Simulation summary

## Al2TiO5 (aluminum titanate) (Cmc21), point defect Zn_Al (site 1 of 2), 1 in 12
AM05 results
net spin moment of the cell: 1 μB
largest spin moment on one atom: 0.202 μB

## Mn-Co-Al compound Mn2CoAl (F-43m), point defect W_Co, 12.5% W
PBEsol results
remark: doubtful
net spin moment of the cell: 13.09 μB
largest spin moment on one atom: 2.467 μB

## CoCu6Al (P4/mmm), neutral Co vacancy, 32-atom cell
r2SCAN results
remark: doubtful
net spin moment of the cell: 1.477 μB

## MnBiS2Cl (Pnma), neutral Bi-on-Mn antisite, 40-atom cell
PBEsol results
remark: not the ground state
net spin moment of the cell: 34 μB
largest spin moment on one atom: 4.266 μB

## chalcopyrite zinc silicon phosphide (I-42d), point defect Ir_Si, 1 in 10
TASK results
net spin moment of the cell: 0.995 μB
largest spin moment on one atom: 0.399 μB

## Rb2MoOBr5 (I4mm), Ta substituting for Mo, 1 in 4
r2SCAN results
net spin moment of the cell: 3 μB
largest spin moment on one atom: 0.477 μB

## Ag2In2S3Te (C2), point defect As_Te, 20% As
optB88-vdW results
remark: doubtful: the moment doesn't fit the electron count, so bands are partly filled on this k-mesh
net spin moment of the cell: 0.753 μB
largest spin moment on one atom: 0.182 μB

## lanthanum gold oxide (LaAuO3) (P21/m), point defect Cu_i[0], 30-atom cell
BLYP results
net spin moment of the cell: 1 μB
largest spin moment on one atom: 0.373 μB

## Y2Mo2O7 pyrochlore, point defect Sr_Y, 1 in 8
HISS results
net spin moment of the cell: 15 μB
largest spin moment on one atom: 1.342 μB

## magnesium titanium oxide (Mg6TiO8) (Fm-3m), point defect Ga_Mg, 16.7% Ga
LDA results
remark: doubtful: the moment doesn't fit the electron count, so bands are partly filled on this k-mesh
net spin moment of the cell: 0.664 μB
largest spin moment on one atom: 0.661 μB

## calcite-type iron borate, point defect V_O[0], 40-atom cell
PBEsol results
remark: doubtful
net spin moment of the cell: 0.130 μB
largest spin moment on one atom: 3.782 μB

## Mg2SiO4 (magnesium orthosilicate) (P-3m1), point defect Nb_Si, 1 in 6
mBEEF results
net spin moment of the cell: 0.999 μB
largest spin moment on one atom: 0.792 μB

## magnesium zinc oxide (Mg5ZnO6) (R32), point defect P_O (site 1 of 3), 1 in 24
LDA results
net spin moment of the cell: 0.999 μB
largest spin moment on one atom: 0.289 μB

## Co-Pt-In compound CoPt6In (Pmmm), point defect Ru_Co, 1 in 4
r2SCAN results
remark: doubtful
net spin moment of the cell: 0.662 μB

## barium titanium nitride (BaTiN2) (P4/nmm), point defect V_N[0] (4-fold site), 32-atom cell
PBEsol results
remark: doubtful
net spin moment of the cell: 0.093 μB
largest spin moment on one atom: 0.008 μB

## strontium silver bismuth selenide (SrAgBiSe3) (P21/m), point defect Hf_Bi, 1 in 4
HISS results
net spin moment of the cell: 1 μB
largest spin moment on one atom: 0.310 μB